Within DFT-r2SCAN, FePd₂PtNi₄ (Pm) is found to have a mean density of states in a window of roughly ±0.4 eV centred on EF of 0.875 states/eV per atom, a spin polarization near the Fermi level of -64.45 %, a maximum local spin moment of 3.375 Bohr magnetons and a ΔE relative to the Pmmm configuration of 2.077 meV per atom.

Within rVV10, Zr₃TaSe₈ (R3̄m) is found to have a mean density of states in a window of roughly ±0.4 eV centred on EF of 0.346 states/eV per atom.

Within DFT-r2SCAN, CaCo2O3 (Cmmm) is found to have a mean density of states in a window of roughly ±0.4 eV centred on EF of 0.533 states/eV per atom, a spin polarization near the Fermi level of -54.32 % and a maximum local spin moment of 2.190 Bohr magnetons.

Within mBEEF, VSnPtSe₆ (Cm) (NM calculation) is found to have a mean density of states in a window of roughly ±0.4 eV centred on EF of 0.479 states/eV per atom.

NbZr₃Se₅Te₃ (P3m1) (keeping the NbMo₃Se₅Te₃ lattice) was studied in r2SCAN+D3(BJ), where its mean density of states in a window of roughly ±0.4 eV centred on EF equals 0.693 states/eV per atom.

Within HSEsol, V₂Pd₂GeSi (Pmc2₁) (keeping the Ta₂Pd₂GeSi lattice) is found to have a mean density of states in a window of roughly ±0.4 eV centred on EF of 0.410 states/eV per atom, a spin polarization near the Fermi level of -8.05 % and a maximum local spin moment of 1.985 Bohr magnetons.

triiron boride (I4̄2m) ((100)-plane biaxial strain: -3.6%) was studied in HISS, where its mean density of states in a window of roughly ±0.4 eV centred on EF equals 0.254 states/eV per atom, its spin polarization near the Fermi level equals -24.78 % and its maximum local spin moment equals 2.933 Bohr magnetons.

TiNi₄Zn₂Ge (Immm) was studied in r2SCAN+rVV10, where its mean density of states in a window of roughly ±0.4 eV centred on EF equals 0.504 states/eV per atom and its ΔE relative to the P4/mmm ordered structure (100% unlike pairs) equals -6.037 meV per atom.

Within DFT-r2SCAN, Hf₂Zr₂Se₇Te (Cm) (6 GPa) is found to have a mean density of states in a window of roughly ±0.4 eV centred on EF of 0.145 states/eV per atom.

Pd4CuNiIn6 (I4/mmm) was studied in DFT-HSE06, where its mean density of states in a window of roughly ±0.4 eV centred on EF equals 0.229 states/eV per atom.

Within DFT-HSE06, gallium (R3̄m) ((0001)-plane biaxial strain: -2.25%) is found to have a mean density of states in a window of roughly ±0.4 eV centred on EF of 0.138 states/eV per atom.

V₂Ta₃Si₄ (P2₁/c) was studied in HSE12+SOC, where its mean density of states in a window of roughly ±0.4 eV centred on EF equals 0.426 states/eV per atom.